Calculated properties

Compound & Symmetry & Theory & Remark & ΔH$_{f}$ [eV per atom] & observed \\
\hline
h-scandium mononitride & - & PET-MAD-S 1.6 (machine-learned potential) & - & -2.10 & ScN (Fm-3m): formation enthalpy -75 kcal/mol, or -1.63 eV/atom (298 K) \\
Fe$_{4}$P (iron phosphide) & Pm$\bar{3}$m, #221 & GGA-PBE & doubtful & 0.45 & - \\
TaTiSiGe & Pm & GGA-PBE & doubtful: it includes the strain energy of another functional's geometry & -0.42 & - \\
ordered Sn$_{0.5}$Ge$_{0.5}$Te & Cm, #8 & DFT-LDA & - & -0.18 & - \\
ordered Mg$_{0.5}$Zn$_{0.5}$S & P3m1, #156 & PET-MAD-S 1.6 (machine-learned potential) & - & -1.33 & - \\
BiBPAs & R3m, #160 & GGA-PBEsol & - & 0.32 & - \\
BaPbHf$_{2}$O$_{6}$ (barium lead hafnium oxide) & Pm, #6 & MACE-MPA-0 (machine-learned potential) & - & -3.13 & - \\
CdB$_{4}$Ga & Pmmm, #47 & PET-MAD-S 1.6 (machine-learned potential) & - & 0.43 & - \\
intermetallic TiMoPt$_{3}$Co$_{3}$ & P$\bar{4}$m2, #115 & MACE-MPA-0 (machine-learned potential) & - & -0.32 & - \\
Eu$_{3}$Rh$_{4}$Si$_{16}$ (europium rhodium silicide) & I4/mmm, #139 & PBE+U & - & -0.40 & - \\
HfTa$_{2}$WC$_{4}$ (hafnium tantalum tungsten carbide) & R3m, #160 & r²SCAN & - & -0.64 & - \\
HfGeO4 & Cmmm & MACE-MPA-0+D3(BJ) (machine-learned potential) & - & -2.75 & - \\
SnHg$_{2}$Zn$_{2}$S$_{5}$ (tin mercury zinc sulfide) & Imm2, #44 & MACE-MPA-0 (machine-learned potential) & - & -0.40 & - \\
intermetallic NbAg & P6$_{3}$/mmc, #194 & GGA-PBEsol & - & 1.12 & - \\
Sb$_{2}$Ga$_{3}$As$_{5}$ & Cm, #8 & r²SCAN+rVV10 & doubtful: it includes the strain energy of another functional's geometry & -0.14 & - \\
intermetallic CoCu & P$\bar{6}$m2, #187 & GGA-PBE & - & 0.15 & - \\
SbNbS$_{4}$ & Cmmm, #65 & DFT-LDA & - & -0.57 & - \\
La$_{4}$Mn$_{3}$CoSi$_{4}$ (lanthanum manganese cobalt silicide) & Pmm2, #25 & PW91 & doubtful: it includes the strain energy of another functional's geometry & -0.50 & - \\
Ga2BSb3 & P3m1 & rVV10 & doubtful: it includes the strain energy of another functional's geometry & 0.20 & - \\
NbAs & P63/mmc & r²SCAN & - & -0.53 & - \\
TiVO$_{4}$ (titanium vanadium oxide) & I$\bar{4}$m2, #119 & DFT-LDA & doubtful: it includes the strain energy of another functional's geometry & -2.97 & - \\
Mg$_{2}$CaCl$_{6}$ (magnesium calcium chloride) & C2/m, #12 & PBE+D3(BJ) & - & -2.16 & - \\
BaPt2S3 & P41212 & SevenNet-l3i5 (machine-learned potential) & - & -1.00 & - \\
K$_{3}$LiCr$_{2}$O$_{8}$ (potassium lithium chromium oxide) & P$\bar{3}$m1, #164 & GGA-PBE & - & -2.04 & - \\